Simulation summary

formula  symmetry  system  functional  density of states within about 0.4 eV of the Fermi energy [states/eV per atom]
AlSc₂Y  P4/mmm  Hf_Y defect, 1 in 8  HSE06  1.009
W₂HfC₂  R-3m  neutral Wᵢ defect, 35-atom cell  PBEsol  0.435